MgPtIn (F-43m) | r2SCAN meta-GGA | elastic modulus c11 128 GPa | elastic modulus c12 75.2 GPa | elastic modulus c44 23.1 GPa